Computed values

Ca4MgAg3 in No. 123, neutral interstitial O, 32-atom simulation cell / r2SCAN / largest host-atom relaxation distance: 0.528 angstrom